crystal, functional, remark, result
"surface reaction SiCl3OCH(CH3)2(ad) → CH3CH(CH3)O(ad) + SiCl3(ad) on Si-terminated TiSi2(021) (C49 phase, axis order a < c < b)", harmonic transition-state theory on RPBE//rev-vdW-DF2, "a lower path, on which other bonds change too, may exist", "log10 of the reverse rate constant in s⁻¹ at 300 °C, per site at unit coverages -7.2; log10 γ at 300 °C, γ = reaction probability per gas-surface collision -24.4"
the reaction Mo((CH3)3CN)2(NH)* → Mo((CH3)3CN)2* + NH* on Mo/N-terminated β-Mo2N(001), harmonic transition-state theory on rev-vdW-DF2, this method missed its lab check on barriers; the program warned about an electronic state, "log10 of the reverse rate constant in s⁻¹ at 300 °C, per site at unit coverages -0.2"
the reaction SiF(CH3)3* → Si(CH3)3* + F* on Mo(110), harmonic transition-state theory on RPBE//rev-vdW-DF2, -, "log10 of the reverse rate constant in s⁻¹ at 300 °C, per site at unit coverages 3.1; log10 γ at 300 °C, γ = reaction probability per gas-surface collision -16.1"
SiI2N(CH3)2* → N(CH3)2* + SiI2* on the Si-terminated (10-11) surface of hexagonal MoSi2, harmonic transition-state theory on rev-vdW-DF2, "this method missed its lab check on barriers; the surface itself rearranges; the barrier may be too low, as DFT didn't follow the whole path", "log10 of the reverse rate constant in s⁻¹ at 300 °C, per site at unit coverages 6.1"